At the DFT-LDA level, Al5N2AsSb2 (space group R3m) (remark: doubtful: it includes the strain energy of another functional's geometry) shows an E_f of -0.28 eV per atom.